According to r²SCAN+rVV10, a surface O atom (bonded to 3 Hf, and to Ge of the adsorbate; 1.4 Å below the adsorbate-free surface's top heavy atom) beside reacted GeCl4 (split into Cl3Ge (on Hf and O) and Cl (on Hf)) on monoclinic HfO2(-111) hydroxylated to 2.3 bridged and 2.3 terminal OH groups/nm² (coverage = 0.76/nm2) (remark: other products may be lower) has a minimum O–Hf bond length of 2.22 Å, a length of the longest oxygen–hafnium bond of 2.25 Å and an O–Ge(ads) bond length of 2.01 Å.